Calculated properties

Crystal & Space group & System & Method & Remark & Result \\
\hline
zinc-blende SiGe & F-43m & vacancy of Si, an ordered alloy, charge +1, spin 1/2, about C3v symmetry & DD-PBE0 on HSE06 geometries & sensitive to the k-mesh & net spin on all the Ge atoms 0.69 electrons; net spin on all the Si atoms 0.32 electrons \\
alpha-quartz GeO$_{2}$ & - & nearest-neighbor V$_{\mathrm{O}}$–V$_{\mathrm{O}}$ pair, +1 charge state, S = 1/2, symmetry close to C1 & PBEsol on HSE06 geometries & this charge is never the stable one & net spin on all the Ge atoms 0.66 electrons; net spin on all the O atoms 0.34 electrons \\
diamond cubic Si & - & nearest-neighbor Zn$_{\mathrm{Si}}$–Ge$_{\mathrm{Si}}$ pair, q = -1, S = 1/2, approximate Cs symmetry & PBEsol on HSE06 geometries & sensitive to the k-mesh & net spin on all the Ge atoms 0.21 electrons; net spin on all the Si atoms 0.70 electrons; net spin on all the Zn atoms 0.09 electrons \\
alpha-quartz SiO$_{2}$ & P3$_{2}$21, #154 & nearest-neighbor N$_{\mathrm{O}}$–Ge$_{\mathrm{Si}}$ pair, 0 charge state, S = 1/2, symmetry close to C1 & PBEsol on HSE06 geometries & - & net spin on all the Ge atoms 0.00 electrons; net spin on all the N atoms 0.84 electrons; net spin on all the O atoms 0.15 electrons; net spin on all the Si atoms 0.01 electrons \\
beta-Si$_{3}$N$_{4}$ & P6$_{3}$/m, #176 & point defect Ge$_{\mathrm{N}}$, q = -2, S = 1/2, 3-fold coordinated N site with a mean Si–N distance of 1.74 Å, approximate Cs symmetry & DD-PBE0 on HSE06 geometries & this charge is never the stable one & net spin on all the Ge atoms 0.00 electrons; net spin on all the N atoms 0.37 electrons; net spin on all the Si atoms 0.62 electrons \\